First-principles data

The band of the rock of CH3 bonded to N (the 3rd highest in wavenumber of 4 such; one mode per cell) at the reacting site after the step O-H* + O-Hf(C5H5)(NMe2)2* → (O)2Hf(C5H5)(NMe2)* + HNMe2 (earlier: HfCp(NMe2)3 binds at O-H and loses NMe2 as HNMe2) on amorphous SiO2 slab bearing 4.1 OH per square nanometer of surface (1.5 nm² cell) was studied in DFT (PBEsol) (remark: not checked against measurements; one small patch, and a learned potential made the glass; the product may have lower forms), where its IR intensity per cell with the field normal to the surface equals 0.2 km/mol.
Within PBEsol (partly with r2SCAN force constants) + T-matrix and Boltzmann transport, a Fe interstitial defect (Fe_{i}) in beta-Ga2O3 [C2/m] (charge +1, 3 unpaired electrons, no free-carrier scattering, 1e20 defects/cm³, averaged over directions) (remark: the same calculation in r2SCAN missed its lab check on dopants that give free carriers; the defect's scattering is probably a little low; leaves out scattering by the defect's spin or reorientation; rough, as an atom is too loosely held to be harmonic) is found to have a κ_lat(200 K) of 18.6 W/m·K, a κ_lat(400 K) of 9.85 W/m·K and a κ_lat(600 K) of 6.81 W/m·K.